compound; space group; method; remark; energy of formation [eV per atom]
tetragonal lutetium orthoniobate (LuNbO4); #115; PW91; doubtful: it includes the strain energy of another functional's geometry; -2.98
orthorhombic Sb2SSeI2; #31; MACE-MPA-0+D3(BJ) (machine-learned potential); -; -0.53